First-principles data

When Rh-on-Rh(111) thermal ALD with a cyclopentadienyl(butadiene)rhodium dose ahead of each CH<sub>3</sub>OH dose (doses: 10 Pa for 2 s then 100 Pa for 10 s, with 5 s purges) is calculated with a mean-field microkinetic model on optB88-vdW//rev-vdW-DF2 (worse than guessing on published processes) (remark: this model missed its lab check; the precursor already loosens a ligand as it lands; the model has no sink for the precursor's carbon, so any that stays limits growth; no growth of Rh, with solid C favoured; that may be false, as this functional puts deposition too far uphill), the net number of Rh atoms deposited per unit area per cycle at 200 °C is 0.00 atoms/nm², the net number of Rh atoms deposited per unit area per cycle at 300 °C is 0.00 atoms/nm² and the net number of Rh atoms deposited per unit area per cycle at 400 °C is 0.018 atoms/nm².